| Compound | Symmetry | Functional | Lowest optical phonon frequency at Γ (imaginary shown as negative) [cm-1] |
|---|---|---|---|
| CsF$_5$Sn$_2$ | I4/mmm, No. 139 | PET-MAD-S 1.6 (machine-learned potential) | -149.0 |